First-principles data

With ωB97M-V/SMD//B3LYP-D4 with no outer waters, we obtain for the aqueous equilibrium [Ce(H2O)9]⁴⁺ + C2H4NO2⁻ ⇌ [Ce(C2H5NO2)(OH)(H2O)5]³⁺ + 3 H2O (ligand, in any protonation state: glycinate) (remark: this method missed its lab check; the method's mean absolute error on like measurements is 8.1 log units) a log10 of the stability constant at 25 °C of 27.1 and a standard Gibbs free energy change for the reaction at 25 °C of -154.5 kJ mol⁻¹.